First-principles data

hexagonal GaN, scandium-boron pair (Sc_Ga–B_Ga), charge +1, Cs symmetry, local vibrational mode: the 4th highest of 8, mostly of atoms other than the defect's B, in a phonon gap | DFT-r2SCAN (remark: its lab check passed, but had no case like this) | harmonic ¹⁴N → ¹⁵N isotope shift for an N atom 1.49 Å from the defect B atom -8.1 cm^-1
3C-SiC (F-43m, No. 216), hydrogen-nitrogen pair (H_i–N_C), 3C polytype, charge 0, C2v symmetry, local vibrational mode: the 2nd highest of 4 | DFT-r2SCAN | H→D isotope shift of the defect's harmonic vibrational frequency -389.1 cm^-1 | H/D wavenumber ratio in the harmonic approximation on deuteration of the defect 1.364 | harmonic wavenumber shift Δν for ¹⁵N-for-¹⁴N substitution at the defect's nitrogen atom -1.9 cm^-1